Simulation summary

GGA-PBEsol predicts that tetragonal Mg-Ru-Sn compound MgRuSn4 (space group No. 140) (geometry optimized at the r²SCAN level) has a Sharvin conductance per unit area through the (001) plane of 0.251 ×10¹⁵ S/m², a Sharvin conductance per unit area through the (100) plane of 0.118 ×10¹⁵ S/m², a Sharvin conductance per unit area through the (110) plane of 0.128 ×10¹⁵ S/m², a Sharvin conductance per unit area through the (101) plane of 0.180 ×10¹⁵ S/m² and a Sharvin conductance per unit area through the (111) plane of 0.168 ×10¹⁵ S/m².
r2SCAN + SOC predicts that orthorhombic K-Hg compound KHg2 (space group No. 74) (r2SCAN-optimized geometry with lattice parameters a < b < c) has a Sharvin conductance per unit area through the (001) plane of 0.352 ×10¹⁵ S/m², a Sharvin conductance per unit area through the (100) plane of 0.390 ×10¹⁵ S/m², a Sharvin conductance per unit area through the (010) plane of 0.434 ×10¹⁵ S/m², a Sharvin conductance per unit area through the (110) plane of 0.402 ×10¹⁵ S/m², a Sharvin conductance per unit area through the (101) plane of 0.377 ×10¹⁵ S/m² and a Sharvin conductance per unit area through the (011) plane of 0.380 ×10¹⁵ S/m².
LAK gives LiPtAl2 (space group Fm-3m) (r2SCAN structure) a Sharvin conductance per unit area through the (001) plane of 0.680 ×10¹⁵ S/m², a Sharvin conductance per unit area through the (110) plane of 0.688 ×10¹⁵ S/m² and a Sharvin conductance per unit area through the (111) plane of 0.722 ×10¹⁵ S/m².
GGA-PBEsol gives hexagonal La-Pt compound LaPt5 (space group No. 191) (geometry optimized at the r²SCAN level) a Sharvin conductance per unit area through the (0001) plane of 0.883 ×10¹⁵ S/m², a Sharvin conductance per unit area through the (10-10) plane of 0.565 ×10¹⁵ S/m², a Sharvin conductance per unit area through the (11-20) plane of 0.568 ×10¹⁵ S/m² and a Sharvin conductance per unit area through the (10-11) plane of 0.792 ×10¹⁵ S/m².
r²SCAN predicts that tetragonal Pt-Al compound Pt3Al (space group No. 140) (geometry optimized at the r²SCAN level) (remark: the lattice has imaginary phonons at 295 K in one or more functionals) has a Sharvin conductance per unit area through the (001) plane of 0.508 ×10¹⁵ S/m², a Sharvin conductance per unit area through the (100) plane of 0.595 ×10¹⁵ S/m², a Sharvin conductance per unit area through the (110) plane of 0.620 ×10¹⁵ S/m², a Sharvin conductance per unit area through the (101) plane of 0.590 ×10¹⁵ S/m² and a Sharvin conductance per unit area through the (111) plane of 0.605 ×10¹⁵ S/m².
r²SCAN predicts that tetragonal Au-Pb compound AuPb3 (space group No. 121) (geometry optimized at the r²SCAN level) has a Sharvin conductance per unit area through the (001) plane of 0.438 ×10¹⁵ S/m², a Sharvin conductance per unit area through the (100) plane of 0.315 ×10¹⁵ S/m², a Sharvin conductance per unit area through the (110) plane of 0.312 ×10¹⁵ S/m², a Sharvin conductance per unit area through the (101) plane of 0.423 ×10¹⁵ S/m² and a Sharvin conductance per unit area through the (111) plane of 0.409 ×10¹⁵ S/m².
HSE predicts that orthorhombic Ca-Ni-Ga compound CaNiGa2 (space group No. 63) (after r2SCAN structural relaxation, unit cell with a < c < b) has a Sharvin conductance per unit area through the (001) plane of 0.681 ×10¹⁵ S/m², a Sharvin conductance per unit area through the (100) plane of 0.601 ×10¹⁵ S/m², a Sharvin conductance per unit area through the (010) plane of 0.427 ×10¹⁵ S/m², a Sharvin conductance per unit area through the (110) plane of 0.592 ×10¹⁵ S/m², a Sharvin conductance per unit area through the (101) plane of 0.625 ×10¹⁵ S/m² and a Sharvin conductance per unit area through the (011) plane of 0.638 ×10¹⁵ S/m².
GGA-PBEsol predicts that Y2Ni3Si5 (space group Ibam) (r2SCAN structure, axes c < a < b) has a Sharvin conductance per unit area through the (001) plane of 0.342 ×10¹⁵ S/m², a Sharvin conductance per unit area through the (100) plane of 0.240 ×10¹⁵ S/m², a Sharvin conductance per unit area through the (010) plane of 0.315 ×10¹⁵ S/m², a Sharvin conductance per unit area through the (110) plane of 0.278 ×10¹⁵ S/m², a Sharvin conductance per unit area through the (101) plane of 0.318 ×10¹⁵ S/m² and a Sharvin conductance per unit area through the (011) plane of 0.343 ×10¹⁵ S/m².